Computed values

Within r²SCAN, LuCdAl (P-6m2) is found to have a G of 51 GPa and a Young's modulus of 125 GPa. CoReO₄ (Cmmm) was studied in r²SCAN+U, where its G equals 86 GPa and its Young's modulus equals 223 GPa. SrIr₂As₂ (I4/mmm) (without spin polarization) was studied in r²SCAN, where its G equals 30 GPa and its Young's modulus equals 82 GPa. Within r²SCAN, CrB-type yttrium monosilicide is found to have a G of 70 GPa and a Young's modulus of 168 GPa. ordered In₁.₅Al₀.₅Te₃ (Pm) was studied in r²SCAN, where its G equals 6 GPa and its Young's modulus equals 16 GPa. Within r²SCAN, LiV₂Ru₄As (P4/mmm) is found to have a G of 110 GPa and a Young's modulus of 285 GPa. PdPtSi (P-62m) was studied in PBE, where its G equals 50 GPa and its Young's modulus equals 137 GPa. Within r²SCAN+rVV10, Tl₂AgSbSe₃ (P2₁3) is found to have a G of 7 GPa and a Young's modulus of 20 GPa. Within r²SCAN, Ni3Sb (I4/mmm) (no spin) is found to have a G of 56.4 GPa and a Young's modulus of 154 GPa. AlVO4 (P-1) (no spin) was studied in r²SCAN, where its G equals 104 GPa and its Young's modulus equals 259 GPa. Within r²SCAN+rVV10, TlBe₂(BO₃)F₂ (R32) is found to have a G of 39 GPa and a Young's modulus of 97 GPa. W₂NiBe₂Si (Cmcm) was studied in r²SCAN, where its G equals 177.9 GPa and its Young's modulus equals 435 GPa. Ho5O5Br3Cl2 (C2/m) was studied in r²SCAN+rVV10, where its G equals 22 GPa and its Young's modulus equals 56 GPa. RhGeS (P2₁/c) was studied in r²SCAN, where its G equals 86 GPa and its Young's modulus equals 215 GPa. Within r²SCAN, GdNiP (I4₁md) is found to have a G of 66 GPa and a Young's modulus of 170 GPa. CuScCl4 (Cmcm) was studied in r²SCAN, where its G equals 13 GPa and its Young's modulus equals 34 GPa. Within r²SCAN+rVV10, Rb3PdF5 (P4/mbm) is found to have a G of 11 GPa and a Young's modulus of 30 GPa. CaLu2Ag2S5 (C2/m) was studied in r²SCAN, where its G equals 32 GPa and its Young's modulus equals 83 GPa. Within r²SCAN, Th₂BiTe (Fm-3m) is found to have a G of 49 GPa and a Young's modulus of 123 GPa. europium monosilicide (Cmcm) was studied in r²SCAN, where its G equals 38 GPa and its Young's modulus equals 92 GPa. SrRu₆As₄ (P-6m2) was studied in PBE, where its G equals 89 GPa and its Young's modulus equals 229 GPa. Within r²SCAN, MnWN2 (P63/mmc) is found to have a G of 137.2 GPa and a Young's modulus of 353 GPa. KRe₃O₂N₄ (Amm2) was studied in r²SCAN+rVV10, where its G equals 52 GPa and its Young's modulus equals 135 GPa. CsCl-type PtAl was studied in PBE, where its G equals 32.7 GPa and its Young's modulus equals 93 GPa.